First-principles data

When Re_Pd substitutional defect in amorphous Pd₈₀Si₂₀ (site-averaged) is calculated with RPBE on r2SCAN geometries (remark: not checked against measurements; a learned potential made the glass; only 1 site gave a value; sites were chosen for an easy hop of the host's atom), the barrier to hop into a neighbouring Pd vacancy is 0.50 eV.

We ran PBEsol on r2SCAN geometries on Ag on Pd's site in amorphous Pd80Si20 (mean over sites) (remark: not checked against measurements; a learned potential made the glass; only 2 sites gave a value; sites were chosen for an easy hop of the host's atom) and found that its barrier to hop into a neighbouring Pd vacancy is 0.27 eV.

We ran DFT-r2SCAN on Ta on Pd's site in amorphous Pd80Si20 (mean over sites) (remark: not checked against measurements; a learned potential made the glass; sites were chosen for an easy hop of the host's atom) and found that its barrier to hop into a neighbouring Pd vacancy is 0.49 eV.